DFT results

RbCaCl3 (space group R3c), neutral Rb_Ca, 40-atom host supercell by r²SCAN+D3(BJ) → calculated largest gap near E_F 5.846 eV, calculated energy gap between occupied and unoccupied states 0.000 eV
Zr2VFe3 (space group R-3m) by r²SCAN (remark: doubtful) → average DOS within approximately ±0.4 eV of the Fermi level 0.834 states/eV per atom, spin polarisation near the Fermi level 2.72 %, largest local magnetic moment (spin contribution) 1.962 μB